DFT results

With r²SCAN, we obtain for HfZr2Ga in P4/mmm a formation energy of -0.31 eV/atom.

Calculations on Ni1 Th1 in Cmcm with r²SCAN, from the Fermi surface yield a mean plasma frequency of 4.19 eV.

With r²SCAN, we obtain for Ba1 Cu1 O6 Si2 in I4/mmm a largest atomic moment of 0.67 μB, a magnetisation of 0.00 T and a lead of parallel spins over the best other order of -7 meV per magnetic atom.

Calculations on the Nb1 Pt5 Si1 (001) surface in P4/mmm with r²SCAN+rVV10 yield a work function of 5.26 eV.

With r²SCAN, we obtain for Au4 Y1 in I4/m a magnetic moment of 0.00 μB/atom.

With HSE06, we obtain for In16 Mn1 Pb1 Sb32 Sn8 Zn6 in P-42m a theoretical band gap of 0.00 eV.

With r²SCAN+U, we obtain for Ba4CuTi3O12 in C2/m a shear modulus of 70 GPa and a Young's modulus of 180 GPa.

Calculations on Ca3 Hf1 O7 Sn1 in Cc with r²SCAN yield a magnetic moment of 0.00 μB/atom.

With RPA on RPBE's orbitals, for r²SCAN's lowest face, we obtain for B1 HfC a surface energy by the RPA of 2.12 J/m².

Calculations on Co2 Ga4 Ge1 Zn1 in Pm with rev-vdW-DF2 yield a magnetic moment of 0.00 μB/atom.

Calculations on CsIrAs2Se6 in C2/m with rev-vdW-DF2 yield a theoretical band gap of 0.25 eV.

Calculations on Lu5Ge3 in P63/mcm with r²SCAN yield a theoretical band gap of 0.00 eV.

With HSE06, we obtain for Cu1 Lu1 S2 in Pnma a magnetic moment of 0.00 μB/atom.

Calculations on the (001) surface of Co8Ge in C2/m with RPBE yield an adsorption energy of H by RPBE of -0.26 eV.

With r²SCAN+U+rVV10, we obtain for the Ba16 I48 Sr1 V7 (001) surface in P-1 a surface energy of 0.41 J/m2.

With r²SCAN, we obtain for Na8Mg2In4SnGeTeSe4S11 in P1 a formation energy of -1.04 eV/atom.